Simulation summary

| formula | space group | system | method | strain energy Es [meV per atom] | uniaxial stress (+ tensile, − compressive) [GPa] |
|---|---|---|---|---|---|
| Cs2CoSeSF | Cm | +1% uniaxial strain along [11-20] | DFT-r2SCAN | 0.493 | 0.691 |